beta-NaCaAlF6 | r2SCAN meta-GGA | largest longitudinal piezoelectric stress constant 0.02 C/m2 | highest longitudinal piezoelectric charge constant d 0.5 pC/N | max. piezo charge constant d (shear mode) 1.1 pC/N | abs(dh) 0.0 pC/N | maximum g33 over all directions 10.1 mV m/N | largest electromechanical coupling k_t² 0.0 %